DFT results

Calculations on Y6ScInN8 [P2/m] with WC (remark: doubtful: it includes the strain energy of another functional's geometry) yield a formation energy of -1.64 eV/atom.